DFT results

[r²SCAN] EuI2·2H2O in C2/c: Eu magnetic moment = 6.85 μB
[r²SCAN] BaCaMg in P4/nmm: Ba magnetic moment = 0.09 μB, Ca magnetic moment = 0.08 μB, Mg magnetic moment = 0.04 μB
[r²SCAN+U] MnNbVO6 in Pca21: Mn magnetic moment = 4.12 μB, Nb magnetic moment = 0.04 μB, V magnetic moment = 0.19 μB
[r²SCAN+rVV10] Tl3CeNp3S8 in R-3m: Ce magnetic moment = 0.76 μB, Np magnetic moment = 3.47 μB
[r²SCAN] Co₂Rh₃ in C2/m: Co magnetic moment = 2.20 μB
[r²SCAN] Fe₅Ir in P4/mmm: Ir magnetic moment = 0.79 μB
[r²SCAN] CsF₆Np in R3̄: Np magnetic moment = 1.77 μB
[r²SCAN] Fr₃O₄Os in I4/mmm: Os magnetic moment = 0.34 μB
[r²SCAN] Ba₄Ir₂O₁₀Ru in Cmc2₁: Ru magnetic moment = 1.12 μB
[r²SCAN] CoSb₄SnTi₁₀ in I422: Co magnetic moment = 1.57 μB
[r²SCAN] Co₄YZr in F4̄3m: Y magnetic moment = -0.27 μB, Zr magnetic moment = -0.51 μB, Co magnetic moment = 1.36 μB
[r²SCAN] AuNi₄Y in F4̄3m: Y magnetic moment = -0.07 μB, Ni magnetic moment = 0.42 μB
[r²SCAN+U] NpO₈P₂Rb in C2/m: Np magnetic moment = 1.83 μB
[r²SCAN] Fe₄PdZr in F4̄3m: Zr magnetic moment = -0.55 μB, Fe magnetic moment = 2.67 μB, Pd magnetic moment = 0.29 μB
[r²SCAN+U+rVV10] Cl₈CsMn₂Sr in P3̄: Mn magnetic moment = 4.03 μB
[r²SCAN] rutile-type O₂Rh: Rh magnetic moment = 0.32 μB, O magnetic moment = 0.15 μB